At the r2SCAN+rVV10 level, CrRbSe₂ (#160) shows a mean atomic volume of 24.4 Å3/atom.
According to SevenNet-l3i5 (machine-learned potential), a F substitutional on O (FO) (next to 1 Ti) in Ba₃O₉Ti₂Zr (#38) (1 in 18) has a substitution energy E_sub of -0.68 eV.
At the HSE03 level, the (100) surface of MgSe₃Zn₂ (#119) (4.0 Å film) shows an electron affinity χ of 3.18 eV.
At the r2SCAN level, Zr4Se3S (I4mm) shows a density of 6.512 g cm⁻³, an average nearest-neighbor distance of 2.697 Å, an a of 5.142 Å, a c lattice constant of 12.22 Å, an average distance from S to its 6 nearest neighbors of 2.793 Å and an average distance from Se to its 6 nearest neighbors of 2.838 Å.
According to PBEsol, a neutral Ru vacancy (VRu) in Al₃RhRu₂ (#164) (36-atom cell, from the pure elements) has a formation enthalpy of 1.43 eV.
At the r2SCAN level, Zn substituting for Ga (5-fold site) in LaIrPtGa2 (Cmme) (1 in 12) shows a density of states N(E) averaged over approximately EF ± 0.4 eV of 0.458 states/eV per atom.
At the HSE06 level, a Lu substitutional on Zr (LuZr) in C₄MoTi₂Zr (#160) (1 in 4) shows a substitution energy E_sub of 1.21 eV.
According to PET-MAD-S 1.6 (machine-learned potential), Sc2VC2 (C2/c) has an enthalpy of formation of -0.71 eV atom⁻¹.
At the HSE06 level, the neutral Cu interstitial (Cuᵢ) in CsIrS₂ (#194) (32-atom cell) shows a theoretical max. energy gap near EF of 1.814 eV and a theoretical HOMO-LUMO gap of 0.000 eV.
At the r2SCAN level, CrN₄NbTi₂ (#10) shows a net magnetic moment μ of 0.27 μB/atom.
At the PET-MAD-S 1.6 (machine-learned potential) level, Pd₂Sc₃Zn (#123) shows a polycrystalline shear modulus in the Voigt-Reuss-Hill approximation of 39.06 GPa, a Hill-averaged Young's modulus of 102.2 GPa, a C11 of 132.9 GPa, a C12 of 68.30 GPa, a C13 of 67.76 GPa and a C33 of 127.0 GPa.
At the HSEsol level, HfZrSeTe3 (Cm) shows a density of states N(E) averaged over approximately EF ± 0.4 eV of 0.125 states/eV per atom.